Simulation summary

At the optB88-vdW level, a neutral Ba vacancy (VBa) in BaPd3Ga4 [#123] (32-atom supercell, referenced to the pure elements) (remark: doubtful: it includes the strain energy of another functional's geometry) shows a formation energy of 3.79 eV.

At the PBEsol+SOC level, Zn14FeS6Se9 [#1] shows a maximum atom-resolved spin moment of 3.273 Bohr magnetons and a maximum on-site orbital magnetic moment (absolute value) of 0.120 Bohr magnetons.

At the LDA level, the (110) CrSi surface [#129] (film thickness 10.6 Å) shows a density of states within about 0.2 eV of the Fermi energy of 0.610 states/eV per atom.

According to LDA, Nb2Cr3Al [#166] has a density of states within about 0.4 eV of the Fermi energy of 0.666 states/eV per atom.